Density, by material and method

LiMnP (P4/nmm). Calculations give 3.18 g/cm³ with r²SCAN+rVV10, 3.21 g/cm³ with HSE06+D3, 3.14 g/cm³ with r2SCAN meta-GGA and 3.02 g/cm³ with HSE06 hybrid DFT. Measurements give 3.05 g/cm³ (LiMnP type, measured density).

KGaAs2O7 (P-1). Calculations give 4.03 g/cm³ with r2SCAN meta-GGA. Experiment gives 4.065 g/cm³ (triclinic, calculated from X-ray cell).

HgI2 (Cmc21). Calculations give 6.235 g/cm³ with r²SCAN+D3(BJ), 6.52 g/cm³ with vdW-DF3-opt2, 6.37 g/cm³ with rev-vdW-DF2, 6.72 g/cm³ with HSE06+D3 and 6.41 g/cm³ with r²SCAN+rVV10. Measurements give 6.09 g/cm³ (β, orthorhombic).

Rb2KRhF6 (Fm-3m). Calculations give 4.02 g/cm³ with r2SCAN meta-GGA, 3.81 g/cm³ with GGA-PBE and 3.92 g/cm³ with HSE06 hybrid DFT. In the lab it is 4.01 g/cm³ (elpasolite, powder).

Sr3GaN3 (P63/m). Calculations give 4.7 g/cm³ with r²SCAN+rVV10, 4.55 g/cm³ with GGA-PBE, 4.65 g/cm³ with HSE06 hybrid DFT, 4.732 g/cm³ with GGA-PBEsol and 4.64 g/cm³ with r2SCAN meta-GGA. Experiment gives 4.616 g/cm³ (hexagonal, 235 K, calculated from X-ray cell).

hexagonal LaCl3 (P63/m). Calculations give 3.954 g/cm³ with GGA-PBEsol, 3.788 g/cm³ with r2SCAN meta-GGA, 3.77 g/cm³ with HSE06 hybrid DFT, 3.722 g/cm³ with GGA-PBE and 3.79 g/cm³ with r²SCAN0. In the lab it is 3.842 g/cm³ (hexagonal, 293 K), 3.84 g/cm³ (anhydrous, given as relative density) and 3.79 g/cm³ (hexagonal).

SmSBr (P21/c). Calculations give 5.38 g/cm³ with r²SCAN+rVV10. Measurements give 5.35 g/cm³ (monoclinic, X-ray density).

FeNb3S6 (P6322). Calculations give 4.9 g/cm³ with r2SCAN meta-GGA. In the lab it is 4.99 g/cm³ (X-ray) and 4.98 g/cm³ (edgarite).